First-principles data

Task: estimate the r2SCAN+DMFT at 600 K with a fixed double counting result for Bi6Zn2Ru8O27 (C2) (double counting: fixed, bands: r2scan, kelvin: 600).
Answer: proportion of states on the magnetic ions at the poorer edge of the DMFT band gap, defined as 0 if the gap is absent or set by a broad band 0.00 %

Q: What does r2SCAN+DMFT at 600 K with a fixed double counting give for L12 Co3Pt (double counting: fixed, bands: r2scan, kelvin: 600)?
A: The proportion of states on the magnetic ions at the poorer edge of the DMFT band gap, defined as 0 if the gap is absent or set by a broad band is 0.00 %.

Q: What does PBEsol+DMFT at 600 K with a fixed double counting give for Mn2Pd3CuIn2 (R3m)?
A: The proportion of states on the magnetic ions at the poorer edge of the DMFT band gap, defined as 0 if the gap is absent or set by a broad band is 0.00 % and the mean persistent Mn moment (DMFT) is 3.94 μB.

Task: estimate the PBEsol+DMFT at 600 K with a fixed double counting result for La2Ni4GeP3 (P4mm).
Answer: proportion of states on the magnetic ions at the poorer edge of the DMFT band gap, defined as 0 if the gap is absent or set by a broad band 0.00 %